ferroelectric orthorhombic HfO2, N substituting for O, O site, CN = 3 (Hf), d_avg = 2.10 Å, M = 0 μB (q = +1), 1 μB (q = 0) by hybrid DFT (HSE06) (remark: a lower electronic state was found; the carrier changes its orbital on the way; one vibration describes it poorly; from an extrapolated curve; such barriers missed their lab check, and real ones can be far lower) → ΔEb for electron capture, q = +1 (classical, from potential energy curves along the configuration coordinate) 0.00 eV
wurtzite GaN, Cd substituting for Ga next to the Ga vacancy, spin magnetic moments of 0 and 1 μB in charge states 0 and -1, respectively, metastable in charge state -1 by HISS (remark: the same atoms are lower as another defect; a lower electronic state was found; such barriers missed their lab check, and real ones can be far lower) → ΔEb for electron capture, q = 0 (classical, from potential energy curves along the configuration coordinate) 0.15 eV, activation barrier for capture of an electron at charge 0, Marcus model 0.11 eV, Marcus hole-capture barrier, q = -1 0.29 eV
4H-SiC [P63mc], vanadium (V, which isn't a vacancy) on Si's site next to interstitial H, on the hexagonal site of Si, net spin 2 μB at charge 0 and 1 μB at charge -1, in a metastable form at charge 0 by DD-r2SCAN (remark: a lower electronic state was found; one vibration describes it poorly; such barriers missed their lab check, and real ones can be far lower) → ΔEb for electron capture, q = 0 (classical, from potential energy curves along the configuration coordinate) 0.03 eV, activation barrier for capture of an electron at charge 0, Marcus model 0.01 eV